Simulation summary

crystal, symmetry, case, functional, remark, result
bare (0001)-oriented Ru, -, "band of the antisymmetric C-H stretch of CH2 bonded to C and Zn (mixed with the antisymmetric C-H stretch of CH3 bonded to C; one mode per cell) at the reacting site after the step ZnEt2 → ZnEt* + Et*, cell covering 1.0 square nanometres", DFT (PBEsol), not checked against measurements; the product may have lower forms, IR intensity per cell from the dynamic dipole normal to the surface 0.0 km/mol
diamond cubic Si, Fd-3m, "Hf_Si, charge q = 0, with off-site relaxation of Hf", HSE06 (partly with r²SCAN force constants) + T-matrix, "not checked against measurements; from a small supercell, whose images affect the defect strongly", "lowest resonance frequency in phonon scattering from the phase shifts, including broad resonances 1.4 THz"
monoclinic HfO₂, -, "Tiᵢ, charge 0, atom: O with 1 Ti at 2.06 Å and 3 Hf at 2.09 to 2.16 Å, 2.1 Å from the defect", DFT (r2SCAN), the ground state's spin is unsure, net Bader charge on O in the ground state -1.33 e; O Bader charge variation ΔQ with respect to the perfect lattice -0.04 e
amorphous oxide with a metal composition of In:Ga:Zn = 1:1:4, -, "O atom (bonded to 2 In and 2 Zn; 2.50 Å from the defect) at an O vacancy (charge 0; the missing O was bonded to 2 In and 2 Zn; nearest metals In at 1.5 Å, Zn at 1.8 Å, Zn at 2.2 Å, Ga at 3.0 Å and In at 3.1 Å)", DFT (r2SCAN), such values missed their lab check; a learned potential made the glass, ¹⁷O QCC (C_Q) -2.63 MHz; η_Q 0.83